Simulation summary

We ran r²SCAN+rVV10 on Mg (0001)/CaF2 (110) (fluorite type) and found that its equilibrium interface separation deq is 2.60 Å.
When Au (111)/HfO2 (110) (polar orthorhombic hafnia structure) is calculated with r²SCAN+rVV10, the equilibrium interface separation deq is 2.34 Å.
We ran r²SCAN+rVV10 on Nb(110) on HfO2(−111) (baddeleyite structure) and found that its equilibrium interface separation deq is 1.53 Å.
When Na (110)/GaN (11−20) (wurtzite type) is calculated with r²SCAN+rVV10, the equilibrium interface separation deq is 1.88 Å.
When Ni (111)/Ta2O5 (111) (B-type pentoxide type) is calculated with r²SCAN+rVV10, the equilibrium interface separation deq is 1.60 Å.
We ran r²SCAN+rVV10 on Pd (001)/SrF2 (110) (fluorite type) and found that its equilibrium interface separation deq is 2.50 Å.
We ran r²SCAN+rVV10 on Os(0001) on TiO2(001) (anatase structure) and found that its equilibrium interface separation deq is 2.02 Å.
When In (101)/SrMoO4 (112) (scheelite type) is calculated with r²SCAN+rVV10, the equilibrium interface separation deq is 2.07 Å.
We ran r²SCAN+rVV10 on Rh(111) on YAlO3(001) (orthorhombic perovskite structure) and found that its equilibrium interface separation deq is 1.95 Å.
When Ir (111)/HfO2 (001) (baddeleyite structure) is calculated with r²SCAN+rVV10, the equilibrium interface separation deq is 1.96 Å.
When Ir (111)/KBr (110) (rock salt type) is calculated with r²SCAN+rVV10, the equilibrium interface separation deq is 2.76 Å.
We ran r²SCAN+rVV10 on Pt3Sn (111)/Pb-ended PbTiO3 (100) (tetragonal perovskite type) and found that its equilibrium interface separation deq is 2.75 Å.
When Ni (111)/LaInO3 (010) (orthorhombic perovskite type) is calculated with r²SCAN+rVV10 (remark: the interface didn't stay intact), the equilibrium interface separation deq is 1.39 Å.
We ran r²SCAN+rVV10 on CuAu (101)/SnO2 (100) (rutile type) and found that its equilibrium interface separation deq is 1.72 Å.
We ran r²SCAN+rVV10 on Ti(0001) on MgO(001) (rock salt structure) and found that its equilibrium interface separation deq is 2.18 Å.
We ran r²SCAN+rVV10 on Ir(111) on W-ended WC(0001) (tungsten carbide structure) and found that its equilibrium interface separation deq is 2.16 Å.
When Fe (110)/ZrO2 (−111) (baddeleyite structure) is calculated with r²SCAN+rVV10, the equilibrium interface separation deq is 1.43 Å.
We ran r²SCAN+rVV10 on Al (001)/HfO2 (001) (tetragonal zirconia structure) and found that its equilibrium interface separation deq is 1.75 Å.
We ran r²SCAN+rVV10 on Ir (001)/ZrO2 (−111) (baddeleyite structure) and found that its equilibrium interface separation deq is 1.53 Å.
We ran r²SCAN+rVV10 on Rh (001)/Si3N4 (0001) (β-silicon nitride structure) and found that its equilibrium interface separation deq is 1.53 Å.
When Ag(111) on BaF2(110) (fluorite structure) is calculated with r²SCAN+rVV10, the equilibrium interface separation deq is 2.92 Å.
When Ni (111)/BN (0001) (layered boron nitride structure) is calculated with r²SCAN+rVV10, the equilibrium interface separation deq is 3.18 Å.
We ran r²SCAN+rVV10 on Ni(111) on Sr-ended SrZrO3(101) (orthorhombic perovskite structure) and found that its equilibrium interface separation deq is 2.43 Å.
When V (110)/HfO2 (101) (tetragonal zirconia structure) is calculated with r²SCAN+rVV10, the equilibrium interface separation deq is 1.30 Å.
We ran r²SCAN+rVV10 on Ir (111)/Ga-ended Ti2GaC (0001) (211 MAX type) and found that its equilibrium interface separation deq is 2.10 Å.
When Sr (111)/LaScO3 (100) (orthorhombic perovskite type) is calculated with r²SCAN+rVV10, the equilibrium interface separation deq is 2.28 Å.
When Au (111)/In2O3 (0001) (corundum structure) is calculated with r²SCAN+rVV10, the equilibrium interface separation deq is 2.11 Å.
We ran r²SCAN+rVV10 on Ta (110)/MgAl2O4 (001) (spinel type) and found that its equilibrium interface separation deq is 2.41 Å.
When Re (0001)/PbWO4 (101) (scheelite type) is calculated with r²SCAN+rVV10, the equilibrium interface separation deq is 2.21 Å.
We ran r²SCAN+rVV10 on Ni (111)/AlF3 (01−12) (rhombohedral trifluoride type) and found that its equilibrium interface separation deq is 2.06 Å.
When Cu3Au (111)/C (111) (diamond structure) is calculated with r²SCAN+rVV10, the equilibrium interface separation deq is 2.22 Å.
When Pd (001)/Si2N2O (010) (sinoite type) is calculated with r²SCAN+rVV10, the equilibrium interface separation deq is 1.60 Å.